| Compound | System | Theory | Remark | ΔE_rxn (species adsorbed separately) [eV] |
|---|---|---|---|---|
| decomposition of SiH3Cl* to SiH2Cl* + H* over silicon-terminated NbSi2(10-12) with preadsorbed bromine (6.5 atoms/nm²) | 1.53 nm² cell | rev-vdW-DF2 | not checked against measurements; the surface itself rearranges | 0.01 |
| H-elimination step cyclo[CCHCHCHCHCH]* → cyclo[CCCHCHCHCH]* + H* on an Ir(100) slab | - | optB88-vdW//rev-vdW-DF2 | not checked against measurements | -0.32 |